r2SCAN+rVV10 run on C5H6O2S3Se (space group P21/c) finished: energy above hull = 236 meV/atom, cohesive energy = 4.31 eV/atom, density = 2.23 g/cm³